Within scalar-relativistic ωB97M-V, the isolated neutral Mg–Sc diatomic system (lowest electronic state found, relative to the separated-atom limit) (remark: not checked against measurements) is found to have an interaction energy at a separation of 2.8 Å of 0.412 eV. a freestanding Hf0.5Zr0.5O2 membrane with (010) faces and 6 cation layers, derived from the polar oIII polymorph (Pca2_1) (polar direction c, Hf/Zr/Hf/Zr plane sequence, each surface loses 1 O and gains as many NH per 27 Å² cell) was studied in LDA on r2SCAN+rVV10 geometries (remark: not checked against measurements), where its surface energy per unit area (mean of both faces, relative to the crystal and free NH3 and H2O at 0 K) equals 2.9 J m⁻², its formation energy relative to bulk monoclinic P21/c and gas-phase NH3 and H2O at 0 K equals 831.3 meV per cation, its parent-crystal ΔE vs. bulk monoclinic (P21/c) equals 43.3 meV per cation and its reaction energy ΔE per replacement of O with NH on the pristine film, consuming NH3 and releasing H2O (negative if favourable) equals 1.372 eV. fcc Rh Σ5 (210)[001] symmetric tilt grain boundary with Ti segregant (sitting substitutionally on Rh positions, solute excess counted as 1.24 solute atoms per nm²) was studied in LAK + Landauer transport (remark: the same calculation in r2SCAN missed its lab check on pure metals' clean boundaries; may not be converged), where its additional specific resistance due to the solute equals 0.059 fΩ m², its specific resistance (resistance × area) equals 0.361 fΩ m², its 1 − T̄ (T̄ = mean electron transmission probability) equals 46.2 % and its Landauer–Büttiker conductance per unit area equals 1.278 ×10¹⁵ S/m². Within r2SCAN + Boltzmann transport, P21/m AuAl(010) roughened by 0.5 monolayer of its own atoms on random lattice sites (mean of 2 samples, 160 Å² surface cell, cell with β = 92°) (remark: this method missed its lab check on pure metals; a wider cell would probably scatter more) is found to have a degree of diffuse electron scattering, 1 - p (0 when purely specular) of 0.713, a surface-scattering contribution to the resistivity–thickness product per surface, thick-film limit, averaged over current directions of 14.60 μΩ cm nm, a (ρ − ρ_bulk)·d per surface of a thick film, current parallel to [100] of 18.66 μΩ cm nm and an added resistivity times thickness per surface of a thick film (current perpendicular to [100]) of 10.55 μΩ cm nm.